First-principles data

The reaction Hf(NMe2)4 → Hf(NMe2)3* + NMe2* (Hf(NMe2)4 = tetrakis(dimethylamido)hafnium) at a full inhibitor layer of diethyl sulfide (bound by Et2S → C4H9S* + ½ H2; 2.7 per nm²), less one molecule per cell, on clean (111) surface of copper (A = 1.48 nm², P = 10 Pa) was studied in transition-state theory on optB88-vdW//r2SCAN+rVV10 (remark: not checked against measurements; an unconfirmed saddle; the inhibitors move aside, over an unknown barrier; the product can fall back, so it assumes a further step that takes 1 s; with estimated vibrations), where its log10(r_net / s⁻¹) per site at 150 °C, competing reactions neglected equals -19.6, its log10(r_net / s⁻¹) per site at 250 °C, competing reactions neglected equals -19.4 and its log10(r_net / s⁻¹) per site at 350 °C, competing reactions neglected equals -19.2. Within transition-state theory on r2SCAN+rVV10, the reaction WF6 → WF5* + F* (with further changes of bonds) on disordered RuO2 adlayer on Ru(0001) with surface OH coverage of 3.8 per nm² (model of native RuOx on Ru) (A = 1.57 nm², P = 10 Pa) (remark: this method missed its lab check on sticking probabilities; includes a rearrangement of the surface; one patch of a glass that a learned potential made; other bonds change too; the product can fall back, so it assumes a further step that takes 1 s) is found to have a log10(r_net / s⁻¹) per site at 150 °C, competing reactions neglected of 4.0, a log10(r_net / s⁻¹) per site at 250 °C, competing reactions neglected of 2.5, a log10(r_net / s⁻¹) per site at 350 °C, competing reactions neglected of 0.3 and a log10(r_net / s⁻¹) per site at 450 °C, competing reactions neglected of -1.4. The reaction O-H* + Ru(dmpd)2 → O-Ru(dmpd)* + Hdmpd (Ru(dmpd)2 = bis(2,4-dimethylpentadienyl)ruthenium) on amorphous SiO2 with 4.1 OH per nm² (1.45 nm² cell, gas at 10 Pa) was studied in transition-state theory on HSE06-D3(BJ)//r2SCAN+rVV10 (remark: r2SCAN+rVV10 missed its lab check on sticking probabilities; a higher saddle may lie on the way; a lower path may exist; one patch of a glass that a learned potential made; the saddle may be that of another motion; the slab has a lower form), where its log10(r_net / s⁻¹) per site at 150 °C, competing reactions neglected equals -5.9, its log10(r_net / s⁻¹) per site at 250 °C, competing reactions neglected equals -4.2, its log10(r_net / s⁻¹) per site at 350 °C, competing reactions neglected equals -3.8 and its log10(r_net / s⁻¹) per site at 450 °C, competing reactions neglected equals -3.4. The reaction HfCp(NMe2)3 → C11H22HfN3* + H* (by C-H scission; HfCp(NMe2)3 = (cyclopentadienyl)tris(dimethylamido)hafnium) at a full inhibitor layer of N,N-dimethylaniline (bound by PhNMe2 → C8H10N* + ½ H2; 2.0 per nm²) on clean (110) surface of tungsten (A = 1.48 nm², P = 10 Pa) was studied in transition-state theory on optB88-vdW//r2SCAN+rVV10 (remark: not checked against measurements; a product has no bond to the surface, and might desorb; assumes that the H is carried off; with estimated vibrations), where its log10(r_net / s⁻¹) per site at 150 °C, competing reactions neglected equals -13.4, its log10(r_net / s⁻¹) per site at 250 °C, competing reactions neglected equals -12.2 and its log10(r_net / s⁻¹) per site at 350 °C, competing reactions neglected equals -11.4.